Formula	Functional	Remark	Result
amorphous Si78Sr12Al10 oxide	r2SCAN with HSE06's shift	a learned potential made the glass	calculated Tauc gap 6.83 eV; refractive index at 633 nm 1.523
Ti0.39Hf0.37Zr0.24Ox glass	r2SCAN+rVV10	a learned potential made the glass	density 6.375 g/cm³; Young's modulus 132 GPa; mean coordination of the cations 6.14; mean bond length 2.055 Å; formation energy -3.54 eV/atom
Si0.43Y0.26Zr0.24B0.07O1.84 glass	r2SCAN+rVV10	a learned potential made the glass	density 3.930 g/cm³; Young's modulus 93.4 GPa; mean coordination of the cations 5.18; mean bond length 1.992 Å; formation energy -3.33 eV/atom
Ta0.5Ti0.44Bi0.06O2.22 glass	r2SCAN with HSE06's shift	a learned potential made the glass	calculated Tauc gap 4.16 eV; refractive index at 633 nm 2.239
amorphous Si60Al40 oxynitride with 33% N	r2SCAN with HSE06's shift	a learned potential made the glass	calculated Tauc gap 5.44 eV; refractive index at 633 nm 1.739